{"formula": "B2NP", "sg": "P3m1", "xc": "PBEsol", "compression modulus [GPa]": 223}